First-principles data

intermetallic Ag2CuSn (#25), +2% biaxial strain in the (010) plane / PBE / longest Ag bond length in the first coordination shell 3.069 Å / relative change in the (010) interplanar spacing -1.942 %
intermetallic Ag7In5 (#44), +0.8% uniaxial strain along [100] / PBEsol / longest Ag bond length in the first coordination shell 3.169 Å / mean transverse strain ε_trans -0.227 %
Ag3In3Bi2 (Pm), at 1.5 GPa / r2SCAN / longest Ag bond length in the first coordination shell 3.426 Å / ΔV/V -3.481 %
silver(I) tellurite (#12), -1% uniaxial strain along [100] / PBEsol / longest Ag bond length in the first coordination shell 2.435 Å / mean transverse strain ε_trans 0.379 %
intermetallic Mo2PtAg (#25), -3.6% uniaxial strain along [010] / LDA / longest Ag bond length in the first coordination shell 2.859 Å / mean transverse strain ε_trans 1.076 %
silver tin selenide Ag8SnSe6 (#31) / PBE / longest Ag bond length in the first coordination shell 3.487 Å
Ag2AsO3F (C2/c), -1.5% uniaxial strain along [100] / PBEsol / longest Ag bond length in the first coordination shell 2.733 Å / mean transverse strain ε_trans 0.904 %
Ni3Ag3GaBi (Pmm2) / PBEsol / longest Ag bond length in the first coordination shell 3.014 Å
AgInAsCl (#24), -2% biaxial strain in the (001) plane / PBE / longest Ag bond length in the first coordination shell 2.535 Å / relative change in the (001) interplanar spacing 2.155 %
intermetallic W4Mo2Ir3Ag3 (#6), -1% biaxial strain in the (001) plane / r2SCAN / longest Ag bond length in the first coordination shell 2.868 Å / relative change in the (001) interplanar spacing 0.870 %
Ag3Cu5O4 (Cm), +1.5% biaxial strain in the (001) plane / PBEsol / longest Ag bond length in the first coordination shell 2.120 Å / relative change in the (001) interplanar spacing -2.435 %
silver hafnium molybdenum fluoride Ag2HfMoF12 (#65) / rev-vdW-DF2 / longest Ag bond length in the first coordination shell 2.474 Å
intermetallic Ag5CuGaSn (#25), at 5 GPa / PBE / longest Ag bond length in the first coordination shell 3.079 Å / ΔV/V -4.966 %
PdNiAg2 (Pmmm) / PBE / longest Ag bond length in the first coordination shell 2.888 Å
intermetallic Ag5CuSn2 (#6), +0.5% uniaxial strain along [001] / PBEsol / longest Ag bond length in the first coordination shell 3.032 Å
intermetallic Ag11CuSn4 (#6), -2% biaxial strain in the (001) plane / PBE / longest Ag bond length in the first coordination shell 3.223 Å / relative change in the (001) interplanar spacing 2.812 %